DFT results

We ran learned potential, on a structure that it relaxed and DFT didn't on a TiNiAu(0 0 1) slab [P4/nmm] and found that its adsorption energy of OH by a learned potential, on a structure that it relaxed and DFT didn't is 0.05 eV.

We ran learned potential, on a structure that it relaxed and DFT didn't on a BaNi3O7(0001) slab [R-3] (slab: large) and found that its adsorption energy of OH by a learned potential, on a structure that it relaxed and DFT didn't is 1.67 eV.

We ran learned potential, on a structure that it relaxed and DFT didn't on a ZnNi3O4(1 0 0) slab [I4/mmm] (slab: large) and found that its adsorption energy of OH by a learned potential, on a structure that it relaxed and DFT didn't is 1.66 eV.

When a Ni3CoTe8(0001) slab [P-3m1] (slab: large) is calculated with learned potential, on a structure that it relaxed and DFT didn't, the adsorption energy of OH by a learned potential, on a structure that it relaxed and DFT didn't is 1.04 eV, the adsorption energy of OOH by a learned potential, on a structure that it relaxed and DFT didn't is 4.59 eV and the adsorption energy of OH less that of OOH by a learned potential, on a structure that it relaxed and DFT didn't is -3.55 eV.

We ran learned potential, on a structure that it relaxed and DFT didn't on a Cs2RuIr7Te16(1 0 -1) slab [Pm] (slab: large) and found that its adsorption energy of OH by a learned potential, on a structure that it relaxed and DFT didn't is 0.19 eV, its adsorption energy of OOH by a learned potential, on a structure that it relaxed and DFT didn't is 3.55 eV and its adsorption energy of OH less that of OOH by a learned potential, on a structure that it relaxed and DFT didn't is -3.36 eV.

When a Ni3Se4S2(0 0 1) slab [Pnnm] (slab: large) is calculated with learned potential, on a structure that it relaxed and DFT didn't, the adsorption energy of OH by a learned potential, on a structure that it relaxed and DFT didn't is 0.94 eV.